formula; functional; Sc-N distance to the leaving ligand in the reactant [Å]; total Wiberg-Mayer bond order to the leaving ligand; relaxed force constant of the bond that breaks [N/m]; Bader charge on the leaving ligand in the reactant [e]; electronic dissociation energy to unrelaxed fragments [kJ/mol]
gas-phase reaction ScCp2(NCO) → ScCp2 + NCO; PBE0-D3(BJ); 2.039; 0.67; 213; -0.77; 516
the gas-phase reaction ScCl2(NHMe) → ScCl2 + NHMe; PBE0-D3(BJ); 1.935; 1.10; 314; -0.55; 399
gas-phase reaction ScCl2(NHtBu) → ScCl2 + NHtBu; PBE0-D3(BJ); 1.938; 1.10; 301; -0.55; 404
gas-phase reaction Sc(NCO)3 → Sc(NCO)2 + NCO; PBE0-D3(BJ); 1.977; 0.76; 277; -0.71; 514